Computed values

crystal  space group  method  direct-transition absorption onset at α = 1 × 10⁴ cm⁻¹ [eV]  theoretical energy difference ΔE (absorption onset minus band gap) [eV]  direct-transition absorption onset at α = 10 × 10⁴ cm⁻¹ [eV]  589 nm absorption coefficient due to k-conserving transitions [per μm]  η_max of an ideal 0.5 μm thick solar cell (direct transitions only) [%]
alpha-BeI2  Ibam  r2SCAN shifted to the HSE06 gap with spin–orbit coupling  4.95  0.51  5.53  0.00  0.0